At the r2SCAN+rVV10 level, a shorted capacitor of polar (Pca21) HfO2 (001) between W(110) electrodes (4 cation planes thick, bcc W strained to fit the film, abrupt single-domain model, polarization counted from cubic fluorite, planes counted from the interface that the polarization points away from) (remark: not checked against measurements) shows a DOS at the Fermi level in cation layer 1 of 0.10 per eV per cation, a DOS at the Fermi level in cation layer 2 of 0.0058 per eV per cation, a DOS at the Fermi level in cation layer 3 of 0.0093 per eV per cation and a DOS at the Fermi level in cation layer 4 of 0.26 per eV per cation.
At the RPBE level, Mn at the Σ9 (221)[1-10] symmetric tilt grain boundary in fcc Cu (one solute atom per 0.77 nm²) (remark: only its sign in r2SCAN was checked against measurements) shows a ΔW_sep per solute atom (Rice-Wang), solute at the most stable site of either fracture surface, negative for embrittlement of 0.08 eV.
According to r2SCAN-D4//ωB97X-D3(BJ), gaseous CrF5⁺ (singlet, in loosely held pieces, cation of: chromium pentafluoride) (remark: a ground state's spin is unsure) has a relative electronic energy of the triplet (singlet = 0) of 0.00 eV.
According to B3LYP-D4/C-PCM, the aqueous cleavage of the Si-N bond of SiF3-N(SiH3)2 (a cluster model of silicon nitride) by NH2O⁻ (3 further explicit waters, etchant at 1 mol/L, associative path) (remark: this method missed its lab check; rough, as its top isn't a saddle; ωB97M-V's Si-N barriers are far below those from measured etch rates) has a G(top) − G(bottom) at 25 °C for the two points that set the ωB97M-V barrier of 276.3 kJ mol⁻¹.
At the PBEsol on rescaled r2SCAN geometries level, a free-standing 0.62 nm thick (001) film of Ru2Si (Pnma) (10-atomic-layer slab, both surfaces Si-terminated, unrelaxed spacing of 0.24 Å to the subsurface Ru layer, T = 300 K, transport along [100]) (remark: not checked against measurements) shows a ballistic conductance per unit width at E − EF = -0.2 eV of 5.37 G₀/nm, a ballistic conductance per unit width at E − EF = -0.1 eV of 4.49 G₀/nm, a ballistic conductance per unit width at E − EF = +0.1 eV of 6.17 G₀/nm and a ballistic conductance per unit width at E − EF = +0.2 eV of 6.09 G₀/nm.
According to CCSD(T)//PBE0-D3(BJ), the gas-phase reaction Te(NEt2)2 + H2O → Te(NEt2)(OH) + HNEt2 (remark: not checked against measurements; the barrier from the reactants' complex may be much higher) has a one-step activation enthalpy at 298 K relative to the separated reactants of 36.1 kJ mol⁻¹.
At the r2SCAN+rVV10 level, a free-standing (101) slab of tetragonal (P42/nmc) HfO2 with 6 cation layers (indexed on a 3.6 × 3.6 × 5.2 Å cell, bare, doped with 1 Ti for Hf per 45 Å² cell, dopants in the second cation layer) (remark: not checked against measurements; the doped film is only metastable; the k-mesh can miss a band edge) shows an ionization energy of the surface near the dopants of 7.15 eV, an E_vac − E_VBM at the far surface of 7.14 eV, an electron affinity Eea of the film face nearer the dopant atoms of 3.81 eV, an electron affinity Eea of the film face away from the dopants of 3.81 eV and a calculated band-gap energy (counting any surface states) of 3.34 eV.
At the optB88-vdW//rev-vdW-DF2 level, the decomposition of chemisorbed or physisorbed Sc(C2H5)Br2 to surface-bound Sc(C2H4)Br2 and H on Al/Sc-terminated Al3Sc(111) (remark: the same calculation in rev-vdW-DF2 missed its lab check; the barrier may be too low, as DFT didn't follow the whole path) shows a forward barrier Ea,fwd, referenced to the adsorbed reactant of 0.81 eV.